Simulation summary

cubic boron nitride, V_N center, charge 0, spin 1/2, about D2d symmetry, nucleus: B with 4 N at 1.56 Å, 2.48 Å from the atom with the most spin, mean of 4 alike | DD-PBE0 on HSE06 geometries | isotropic hyperfine parameter a for ¹¹B 7.35 MHz | A_dip(¹¹B) (A∥ = A_iso + 2A_dip) 0.87 MHz | ¹¹B quadrupolar coupling constant C_Q 0.01 MHz | Voronoi spin population of the atom 0.006 electrons